| Crystal | Space group | Case | Theory | Remark | Result |
|---|---|---|---|---|---|
| wurtzite GaN | - | interstitial Ni atom (Ni_i), spin state with total moment 1 μB for defect charge +1 and 0 μB for defect charge 0 | HISS | from an extrapolated curve; such barriers missed their lab check, and real ones can be far lower | classical activation energy for electron capture at charge +1, from the CC diagram 0.06 eV; classical hole trapping barrier from configuration-coordinate potential energy curves, defect charge 0 before capture 2.15 eV |
| InGaZnO4 | P2/m | Hg at the Ga position (Hg_Ga), ordered-cation model, N↑ − N↓ equivalent to 1 μB at q = 0 and 0 μB at q = -1 | DD-r2SCAN | from an extrapolated curve; such barriers missed their lab check, and real ones can be far lower | classical hole trapping barrier from configuration-coordinate potential energy curves, defect charge -1 before capture 0.28 eV |
| monoclinic Ga2O3 | - | Ga vacancy (V_Ga), Ga site with 4 O ligands, mean bond length 1.84 Å, net spin moment 2 μB when the charge is -1 and 1 μB when it is -2, metastable geometry at charge -2 | r2SCAN meta-GGA | one charge is never the lowest (negative U); the carrier changes its orbital on the way; the host also self-traps holes; from an extrapolated curve; such barriers missed their lab check, and real ones can be far lower | classical hole trapping barrier from configuration-coordinate potential energy curves, defect charge -2 before capture 0.07 eV |
| alpha-quartz SiO2 | P3221 | interstitial Fe, net spin 3 μB at charge +1 and 4 μB at charge 0, in a metastable form at charge +1 | HSE06 hybrid DFT | the carrier changes its orbital on the way; one vibration describes it poorly; from an extrapolated curve; such barriers missed their lab check, and real ones can be far lower | classical activation energy for electron capture at charge +1, from the CC diagram 0.40 eV; Marcus activation energy for electron capture by the defect in charge state +1 0.17 eV; ΔE_b for h⁺ capture (Marcus), initial charge state 0 0.78 eV |
| zinc-blende SiGe | F-43m | Nb on Si's site, an ordered alloy, net spin 0 μB at charge +1 and 1 μB at charge 0 | HISS | one vibration describes it poorly; one charge would lose its carrier to a band; such barriers missed their lab check, and real ones can be far lower | classical hole trapping barrier from configuration-coordinate potential energy curves, defect charge 0 before capture 0.22 eV |
| diamond cubic Si | Fd-3m | Pd substitutional (Pd_Si), spin state with total moment 0 μB for defect charge 0 and 1 μB for defect charge -1 | HISS | the spin is unsure; the carrier changes its orbital on the way; from an extrapolated curve; such barriers missed their lab check, and real ones can be far lower | classical activation energy for electron capture at charge 0, from the CC diagram 0.09 eV |
| cubic In2O3 | - | Fe at the In position (Fe_In), indium site having 6 oxygen neighbours, mean distance 2.19 Å, excess of spin-up over spin-down worth 4 μB at charge +1 and 5 μB at charge 0 | r2SCAN meta-GGA | the host also self-traps holes; from an extrapolated curve; such barriers missed their lab check, and real ones can be far lower | classical hole trapping barrier from configuration-coordinate potential energy curves, defect charge 0 before capture 0.00 eV; ΔE_b for h⁺ capture (Marcus), initial charge state 0 0.01 eV |
| cubic diamond (C) | - | single vacancy (V_C), spin state with total moment 0 μB for defect charge +2 and 1 μB for defect charge +1 | HISS | such barriers missed their lab check, and real ones can be far lower | classical hole trapping barrier from configuration-coordinate potential energy curves, defect charge +1 before capture 0.05 eV; ΔE_b for h⁺ capture (Marcus), initial charge state +1 0.06 eV |